DFT results

a search for surface states (r2SCAN) predicts that In2GeSe (I-42d) has a theoretical band gap at the surface of 0.11 eV.
a search for surface states (r2SCAN) predicts that ordered Sc0.25Ga0.75N (Cm) (face: (0 1 0)) has a theoretical band gap at the surface of 2.29 eV.
a search for surface states (r2SCAN) predicts that ScInN2 (Pmc21) (face: (1 1 0)) has a theoretical band gap at the surface of 1.56 eV.
a search for surface states (r2SCAN) predicts that antiperovskite Mg3SbN (face: (1 1 0), atoms: as cut) has a theoretical band gap at the surface of 0.00 eV.
a search for surface states (r2SCAN) predicts that Ba1 O4 Sn3 (P-62c) has a theoretical band gap at the surface of 2.18 eV.
a search for surface states (r2SCAN+rVV10) predicts that lanthanum copper oxytelluride (P4/nmm) (face: (1 0 2), atoms: as cut) has a theoretical band gap at the surface of 1.20 eV.
a search for surface states (r2SCAN) gives C3 Sc4 (I-43d) (face: (1 1 0)) a theoretical band gap at the surface of 0.00 eV.
a search for surface states (r2SCAN) predicts that wurtzite-stannite copper zinc germanium sulfide has a theoretical band gap at the surface of 0.89 eV.
a search for surface states (r2SCAN) predicts that layered perovskite strontium pyroniobate (Cmc21) has a theoretical band gap at the surface of 3.19 eV.
a search for surface states (r2SCAN) predicts that dolomite-type MgSn(BO3)2 (face: (0 0 1)) has a theoretical band gap at the surface of 3.81 eV.
a search for surface states (r2SCAN+rVV10) predicts that spinel cadmium aluminum selenide (face: (1 0 0)) has a theoretical band gap at the surface of 0.76 eV.
a search for surface states (r2SCAN) gives ordered Cd0.8Zn0.2S (R3m) a theoretical band gap at the surface of 1.62 eV.
a search for surface states (r2SCAN) gives thortveitite-type scandium pyrogermanate (C2/m) a theoretical band gap at the surface of 4.68 eV.
a search for surface states (r2SCAN+rVV10) gives defect chalcopyrite CdAl2Te4 (face: (1 0 2)) a theoretical band gap at the surface of 1.41 eV.